At the DFT (LDA) level, SnSi3CGe3 in Pmm2 ((001) biaxial strain, ε_∥ = -3.6%, ε_⊥ = 0) shows a calculated band gap of 0.00 eV. According to DFT-PBEsol, Rb2LiSbI6 in Fm-3m has an E_form of -1.14 eV atom⁻¹.